DFT results

RPA@r2SCAN gives YGaO₃ [R3c, rhombohedral] an enthalpy of formation of -3.0 eV/atom.
mBEEF predicts that C₁₀H₈BrNO₂S [P-1, triclinic] (remark: doubtful: it includes the strain energy of another functional's geometry) has an enthalpy of formation of -0.1 eV/atom.
DFT-LDA predicts that ordered PbS₀.₂Se₀.₂Te₀.₆ [R3m, rhombohedral] (remark: doubtful: it includes the strain energy of another functional's geometry) has an enthalpy of formation of -0.2 eV/atom.
DFT (PBEsol) gives Pb₃Cd₂Sn₃S₈ [Cm, monoclinic] an enthalpy of formation of -0.5 eV/atom.
r2SCAN meta-GGA gives PbSnSTe [R3m] an enthalpy of formation of -0.4 eV/atom.
PET-OMat-S (machine-learned potential) gives MgZrCoIn [P4222] an enthalpy of formation of 0.0 eV/atom.
r2SCAN+D3(BJ) predicts that CCl₂F₂ [Fdd2, orthorhombic] has an enthalpy of formation of -1.1 eV/atom.
RPA@r2SCAN predicts that ScNbO₄ [P-4m2, tetragonal] has an enthalpy of formation of -3.1 eV/atom.